Computed values

With DFT-r2SCAN, we obtain for orthorhombic SrMgO₂ [#62] a modulus of rigidity (G) of 68 GPa and an elastic modulus of 169 GPa.

With DFT-r2SCAN, we obtain for orthorhombic Ba₃AgCdS₃F₃ [#25] a modulus of rigidity (G) of 20 GPa and an elastic modulus of 53 GPa.

Calculations on Cs2HfO3 [Cmcm] with DFT-r2SCAN yield a modulus of rigidity (G) of 21 GPa and an elastic modulus of 55 GPa.

Calculations on tetragonal CsPt₄Ge₃ [#123] with r2SCAN+rVV10 yield a modulus of rigidity (G) of 35 GPa and an elastic modulus of 90 GPa.

Calculations on tetragonal Th₄PdAu [#97] with DFT-r2SCAN yield a modulus of rigidity (G) of 23 GPa and an elastic modulus of 64 GPa.

With DFT-r2SCAN, we obtain for orthorhombic Zr₂VAl₃ [#63] a modulus of rigidity (G) of 91 GPa and an elastic modulus of 218 GPa.

Calculations on triclinic TaMo₅HTe₈ [#2] with DFT-r2SCAN yield a modulus of rigidity (G) of 17 GPa and an elastic modulus of 44 GPa.

Calculations on tetragonal NbCuSi [#129] with DFT-r2SCAN yield a modulus of rigidity (G) of 108 GPa and an elastic modulus of 273 GPa.

With DFT-r2SCAN, we obtain for cubic dysprosium dititanate [#227] a modulus of rigidity (G) of 113 GPa and an elastic modulus of 286 GPa.

Calculations on hexagonal RbSnP [#186] with DFT-r2SCAN yield a modulus of rigidity (G) of 20 GPa and an elastic modulus of 49 GPa.

Calculations on triclinic CuNbF₈ [#2] with r2SCAN+rVV10 yield a modulus of rigidity (G) of 19 GPa and an elastic modulus of 45 GPa.

Calculations on tetragonal YZr₄C₄N [#139] with DFT-PBEsol yield a modulus of rigidity (G) of 162 GPa and an elastic modulus of 389 GPa.

With r2SCAN+U, we obtain for orthorhombic Ca₈Cr₇NbO₃₂ [#23] a modulus of rigidity (G) of 28 GPa and an elastic modulus of 76 GPa.

With r2SCAN+rVV10, we obtain for hexagonal Rb₃Ni₃In₅ [#187] a modulus of rigidity (G) of 8 GPa and an elastic modulus of 20 GPa.

Calculations on orthorhombic YFe₁₁Si [#44] with DFT-r2SCAN yield a modulus of rigidity (G) of 70 GPa and an elastic modulus of 178 GPa.

Calculations on Cu5Sn4 [P21/c] with DFT-r2SCAN yield a modulus of rigidity (G) of 45 GPa and an elastic modulus of 116 GPa.

Calculations on tetragonal TbMnSi [#129] with DFT-r2SCAN yield a modulus of rigidity (G) of 64 GPa and an elastic modulus of 153 GPa.

Calculations on cubic TaWMn₂ [#225] with DFT-PBEsol yield a modulus of rigidity (G) of 103 GPa and an elastic modulus of 275 GPa.

With r2SCAN+rVV10, we obtain for CaHg2Cd3F12 [Pmm2] a modulus of rigidity (G) of 32 GPa and an elastic modulus of 87 GPa.

Calculations on orthorhombic CoAlGe [#62] with DFT-r2SCAN yield a modulus of rigidity (G) of 76 GPa and an elastic modulus of 193 GPa.

Calculations on trigonal LiInP₂Se₆ [#163] with r2SCAN+rVV10 yield a modulus of rigidity (G) of 17 GPa and an elastic modulus of 43 GPa.

Calculations on Zr5AgIn2 [Cmmm] with DFT-r2SCAN yield a modulus of rigidity (G) of 40 GPa and an elastic modulus of 107 GPa.

With DFT-r2SCAN, we obtain for triclinic LiYHf₅Zr₁₀O₃₀ [#1] a modulus of rigidity (G) of 86.6 GPa and an elastic modulus of 225 GPa.

Calculations on trigonal Na₃Ta₈N₁₂ [#162] with DFT-r2SCAN yield a modulus of rigidity (G) of 115 GPa and an elastic modulus of 288 GPa.

With r2SCAN+rVV10, we obtain for pyrochlore bismuth platinate a modulus of rigidity (G) of 82 GPa and an elastic modulus of 217 GPa.

Calculations on cubic ScMo₂₆ [#229] with DFT-r2SCAN yield a modulus of rigidity (G) of 121 GPa and an elastic modulus of 314 GPa.

With DFT-r2SCAN, we obtain for rhombohedral RbNaIn₂O₄ [#166] a modulus of rigidity (G) of 57 GPa and an elastic modulus of 143 GPa.

As measured, FeO (wüstite, Fm-3m) has a shear modulus of 47 GPa (298 K, polycrystalline average). Calculations on FeO [C2/c] with r2SCAN+U yield a modulus of rigidity (G) of 62 GPa and an elastic modulus of 165 GPa.

With r2SCAN+rVV10, we obtain for tetragonal Ba₅As₃O [#140] a modulus of rigidity (G) of 23 GPa and an elastic modulus of 56 GPa.

Calculations on orthorhombic OsAlSb [#64] with r2SCAN+rVV10 yield a modulus of rigidity (G) of 55 GPa and an elastic modulus of 145 GPa.

Calculations on cubic Sr₈O₇ [#225] with DFT-r2SCAN yield a modulus of rigidity (G) of 51 GPa and an elastic modulus of 125 GPa.

Calculations on orthorhombic YTaN₂ [#62] with DFT-r2SCAN yield a modulus of rigidity (G) of 154 GPa and an elastic modulus of 378 GPa.